Calculated properties

At the DFT (PBEsol) level, SnSiC2 (space group P63mc) (+1.5% shear strain between [1-100] and [0001]) shows a calculated band gap of 1.01 eV.